triclinic GaBAl₆N₄As₄ (P1, triclinic) / rMS-RPBEl (remark: doubtful: it includes the strain energy of another functional's geometry) / energy of mixing from GaAl3N2As2 and BAl3N2As2 in the Cm structure -1.249 meV/atom